Computed values

compound	system	method	remark	negative of the energy of occupied level 4 relative to vacuum, counted from the highest, degenerate levels grouped [eV]
gaseous C2H2	name: acetylene	G0W0@ωB97X-D3(BJ)//ωB97X-D3(BJ)	not checked against measurements	24.6